First-principles data

## non-crystalline GeS2, one CH4 molecule, at one cell's bottleneck, in a ring of 12 Ge and 12 S atoms, centred 2.61 Å from the nearest atom of the undisturbed glass, closest contact H to S 2.55 Å, at the transition state
r2SCAN+rVV10 results
remark: a learned potential made the glass
7th highest harmonic vibrational wavenumber of the guest in the rigid glass: 1310 1/cm
8th highest harmonic vibrational wavenumber of the guest in the rigid glass: 1310 1/cm
9th highest harmonic vibrational wavenumber of the guest in the rigid glass: 1300 1/cm
10th highest harmonic vibrational wavenumber of the guest in the rigid glass: 350 1/cm
11th highest harmonic vibrational wavenumber of the guest in the rigid glass: 230 1/cm
12th highest harmonic vibrational wavenumber of the guest in the rigid glass: 170 1/cm